First-principles data

| crystal | space group | system | theory | remark | result | experimental value |
|---|---|---|---|---|---|---|
| Li<sub>3</sub>La | Pm-3m | - | SCAN | - | atomic volume 28 Å³ per atom | - |
| chalcostibite-type copper antimony diselenide | - | biaxially strained by +1.2% in the (010) plane | DFT-PBE | - | atomic volume 25 Å³ per atom | - |
| ScInN<sub>2</sub> | R-3m | - | DFT (LDA) | - | electron band mass 0.70 m_0 | - |
| NiPt<sub>2</sub> | Fm-3m | - | DFT-PBE | - | atomic volume 16 Å³ per atom | - |
| KBaI<sub>3</sub> | Pnma | - | DFT-PBE | - | m<sub>h</sub>* (harmonic average over directions) 1.122 m_0; ΔE (vs. P4/mbm phase) -57.98 meV/atom | - |
| MoFeNi<sub>2</sub>P<sub>2</sub> | Amm2 | - | DFT-PBEsol | - | atomic volume 11 Å³ per atom | - |
| cubic perovskite cesium calcium fluoride | - | - | PBE0@PBE | - | calculated lowest direct bandgap 10.18 eV | - |
| SnHgS<sub>2</sub> | P4mm | - | rSCAN | doubtful | density of electronic states g(E) within roughly 0.2 eV on either side of the Fermi level 0.181 states/eV per atom | - |
| FeNi2Ge | P4/mmm | -1% biaxial strain in the (001) plane | DFT-PBEsol | not the ground state | magnetization M 0.6 μ_B/atom | - |
| Fe<sub>8</sub>Co<sub>7</sub>Ni | P4/mmm | biaxially strained by +1% in the (001) plane | DFT-PBE | - | out-of-plane strain normal to (001) -1.199 % | - |
| Cs4RhCuC4 | P-3m1 | - | vdW-DF | - | electron band mass 0.51 m_0 | - |
| W2IrPt | Pmm2 | - | optB88-vdW | - | formation enthalpy -0.3 eV atom⁻¹ | - |
| hcp copper | P6<sub>3</sub>/mmc | uniaxially strained by +3% along [11-20] | DFT-PBE | - | calculated electronic band gap 0.0 eV | unstrained Cu (phase not stated): band gap 0 eV (a metal, no gap) |
| Ni<sub>5</sub>Cu<sub>3</sub>Sn<sub>4</sub> | P3m1 | - | DFT-PBEsol | - | atomic volume 14 Å³ per atom | - |
| CsVAs2Te7 | C2 | - | hybrid DFT (HSE06) | - | magnetization M 0.2 μ_B/atom | - |
| TiNbO4 | I-4m2 | - | DFT (r2SCAN) | - | magnetization M 0.1 μ_B/atom | - |